Gd3BiO4Br4 (space group Amm2) by r2SCAN+rVV10 -> hole mass (along b) 1.6 m_e, hole mass (along a) 2.9 m_e, hole mass (along c) 14 m_e
Sc5Au2In4 (space group Pbam) by r2SCAN meta-GGA -> mean Bader basin volume (Sc) 12.5 Å³, mean Bader basin volume (Au) 27.9 Å³, mean Bader basin volume (In) 29.1 Å³
Au5Pd6Zr (space group Cmmm, #65) by r2SCAN meta-GGA -> nearest neighbours (Pd–Au) 2.79 Å, nearest neighbours (Zr–Pd) 2.79 Å
Cd2PuLaSb2O2 (space group P4mm, #99) by r2SCAN meta-GGA -> distance to the next valence band of its spin 0.00 eV
Y2Br2Cl (space group C2/m, #12) by r2SCAN+rVV10 shifted to the HSE06 gap -> computed onset above band gap 0.10 eV, onset of direct absorption at 10 per μm 1.39 eV, direct absorption at 589 nm 25 per μm, efficiency of an ideal solar cell 0.5 μm thick by direct absorption 29.9 %
Bi3Sc5S (space group P63/mcm, #193) by r2SCAN meta-GGA -> resistivity times mean free path along worst axis 41.3 ×10⁻¹⁶ Ω m², spin polarisation of current 14 %
Ru3Zr2Hf (space group P4/mmm, #123) by r2SCAN meta-GGA -> resistivity times mean free path along worst axis 19.8 ×10⁻¹⁶ Ω m²
ZnNiCoSc (space group F-43m, #216) by r2SCAN meta-GGA -> permittivity at 633 nm (ε1) -4.6, permittivity at 633 nm (ε2) 23
GaCuNiTi (space group F-43m, #216) by r2SCAN meta-GGA -> volume 12.8 Å³ per atom
Y8NSe4S3 (space group R-3m) by r2SCAN meta-GGA -> mean Bader basin volume (Y) 15.6 Å³, mean Bader basin volume (N) 18.7 Å³, mean Bader basin volume (Se) 31.2 Å³, mean Bader basin volume (S) 26.6 Å³
Zn6Au4Ca (space group P-6m2, #187) by r2SCAN meta-GGA -> elastic constant (C11) 112 GPa, elastic constant (C12) 92.7 GPa, elastic constant (C13) 86.5 GPa, elastic constant (C33) 127 GPa, elastic constant (C44) 15.9 GPa
Mg2NiZn (space group Imm2) by r2SCAN meta-GGA -> states at the Fermi level per eV per atom of its element (Ni 3d) 0.58, states at the Fermi level per eV per atom of its element (Zn 3d) 0.004
Ga4Ag2Sc3 (space group C2/m, #12) by r2SCAN meta-GGA -> states at the Fermi level 0.54 per eV per atom
C13H3BBr6F2N2S (space group P-1, #2) by r2SCAN+rVV10 shifted to the HSE06 gap -> onset of direct absorption at 10 per μm 2.09 eV, efficiency of an ideal solar cell 0.5 μm thick by direct absorption 22.5 %
FeLaCaO4 (space group C2221, #20) by r2SCAN+U -> mean Bader basin volume (Ca) 12.2 Å³, mean Bader basin volume (La) 18.1 Å³, mean Bader basin volume (Fe) 7.1 Å³, mean Bader basin volume (O) 13.5 Å³
PdCaSi (space group P213, #198) by r2SCAN meta-GGA -> wavelength (dip in reflectance) 570 nm, reflectance (dip in reflectance) 51 %
NpNa4O5 (space group I4/m, #87) by HSE06 hybrid DFT -> computed band gap 4.16 eV
Zn3Sr4Si5 (space group P-6m2, #187) by r2SCAN meta-GGA -> states at the Fermi level per eV per atom of its element (Sr 4d) 0.33, states at the Fermi level per eV per atom of its element (Zn 3d) 0.009, states at the Fermi level per eV per atom of its element (Si 3p) 0.28
CuGaSnS4 (space group I-4) by r2SCAN meta-GGA -> distance to the next valence band 0.00 eV
C8H8N2S (space group P-1) by r2SCAN+rVV10 shifted to the HSE06 gap -> refractive index at 589 nm (at 29° from b) 1.60, refractive index at 589 nm (at 47° from a) 1.99, refractive index at 589 nm (at 43° from c) 2.43
VCu3Cs2F12 (space group C2/m, #12) by r2SCAN+U -> electron density of states mass 4.3 m_e, effective density of conduction states at 300 K 2.2e+20 per cm³, distance to the next conduction band of its spin 0.07 eV, distance to the conduction bottom of the other spin 0.48 eV, hole mass 16 m_e, hole density of states mass 9.1 m_e
PtSbSe4 (space group C2/m, #12) by r2SCAN+rVV10 -> shear modulus 17.0 GPa, Young's modulus 44.7 GPa, Poisson ratio 0.31, density 7.30 g/cm³, hydrostatic bulk modulus 33.7 GPa, universal anisotropy index 2.1
Hf4N5 (space group I4/m) by r2SCAN meta-GGA -> plasma frequency 3.67 eV, rms Fermi velocity 6.32 ×10⁵ m/s, resistivity times mean free path 23.6 ×10⁻¹⁶ Ω m², lowest plasma frequency 3.49 eV, highest plasma frequency 4.00 eV, resistivity times mean free path along best axis 20.8 ×10⁻¹⁶ Ω m²
NiTi (space group P31m, #157) by r2SCAN meta-GGA -> magnetic moment 0.20 μB per atom